Simulation summary

| Compound | Space group | Case | Method | Remark | Result |
|---|---|---|---|---|---|
| Pna21 CdP2(010)/P21/c TaON(100), coincidence cell 2 | - | - | r²SCAN+rVV10 | - | work per unit area to separate the interface into two free surfaces 0.495 J/m²; minimum distance across the interface d_min 2.35 Å; interfacial dipole -0.783 eV |
| P63mc CdS(10-10)/F-43m GaAs(111)B | - | - | r²SCAN+rVV10 | - | work per unit area to separate the interface into two free surfaces 1.05 J/m²; minimum distance across the interface d_min 2.23 Å; interfacial dipole 0.890 eV |
| I-42d CuPN2(100) with a P6/mmm VB2(10-11) overlayer | - | - | r²SCAN+rVV10 with HSE06 band edges | this method failed a lab check: a barrier's change between two metals on one substrate | electron Schottky barrier 2.20 eV; hole Schottky barrier 1.09 eV |
| La3Ga2Al9 | No. 71 | (123) surface | r2SCAN meta-GGA | - | work function φ 3.8 eV |